DFT results

[PBEsol] SnPbO3 (P4/mbm): hole effective mass (harmonic mean over directions) = 1.058 m_0
[LDA] Pb2Sn2SeTe3 (C2/m) (remark: doubtful: it includes the strain energy of another functional's geometry): formation enthalpy = -0.3 eV/atom
[HSE06+D3] CSe2 (P42/mnm), external pressure of 2 GPa: a-axis length = 5.206 Å, lattice constant c = 5.856 Å, ρ = 3.556 g cm⁻³, average nearest-neighbor distance = 1.681 Å, minimum first-shell distance around Se = 1.681 Å, maximum first-shell bond length around selenium = 1.681 Å
[BLYP] RuW6Ta (P4/mmm) (remark: doubtful: it includes the strain energy of another functional's geometry): formation enthalpy = 0.1 eV/atom
[r2SCAN+D3(BJ)] COSe (R3m), in the COS lattice: computed direct band gap = 4.290 eV
[PBEsol] Al12MoNb2 (Cm), ε_[010] = -0.5%, uniaxial: N(E) within ~0.4 eV of EF = 0.460 states/eV per atom, E_strain = 0.285 meV/atom, uniaxial stress (tension positive) = -0.939 GPa
[r2SCAN] NbHfAgC (P2/m): N(E) within ~0.2 eV of EF = 0.274 states/eV per atom, Hill shear modulus = 89.16 GPa, isotropic Young's modulus in the Voigt–Reuss–Hill (VRH) scheme = 222.9 GPa, isotropic Poisson ratio (VRH) = 0.250, polycrystalline P-wave velocity = 5.121 km s⁻¹, S-wave velocity of the polycrystalline material = 2.955 km s⁻¹
[rVV10] C2N4O4S3 (C2/c), external pressure of 4.5 GPa: hole effective mass (harmonic mean over directions) = 2.081 m_0